a free-standing α-PbO2-type (Pbcn) GeO2(100) slab with 6 cation layers (planes indexed using lattice constants 4.3, 5.3, 4.8 Å, after adsorption of 3 H2O on each face of the 25 Å² cell) was studied in LDA on r2SCAN+rVV10 geometries (remark: the same calculation in r2SCAN+rVV10 missed its lab check), where its surface energy (mean of both faces, relative to the crystal and free H2O at 0 K) equals -1.3 J/m² and its energy change from the bare film (per H2O taken up, negative if favorable) equals -1.708 eV.

Within r2SCAN on r2SCAN+rVV10 geometries, an m-ZrO2 (010) slab in vacuum (P21/c, 6 cation layers) (2 N substituted for 3 O, 1× per 27 Å² surface cell on each side) (remark: not checked against measurements) is found to have a surface energy (mean of both faces, relative to the crystal and free NH3 and H2O at 0 K) of 4.9 J/m², an energy relative to the bulk monoclinic (P21/c) phase and free NH3 and H2O at 0 K of 1369.4 meV per cation and an energy change from the bare film (per 3 O replaced by 2 N, taking up NH3 and giving off H2O, negative if favorable) of 5.895 eV.